{"formula": "Ru(0001)-p(2×2)-O (θ = 1/4, hcp sites)", "case": "surface Ru atom (bonded to 9 Ru, and to I of the adsorbate; 1.2 Å below the adsorbate-free surface's top heavy atom) beside intact adsorbed HI, adsorbed at an areal density of 0.99/nm²", "xc": "RPBE ΔSCF on r2SCAN+rVV10 geometries", "remark": "its lab check passed, but had no case like this; at best metastable, as a reacted form is lower", "core-level Ru 3d5/2 binding energy (from the Fermi level, calibrated to one measured line) [eV]": 279.62, "core-level Ru 3d5/2 binding-energy shift (relative to the substrate's own line) [eV]": -0.37}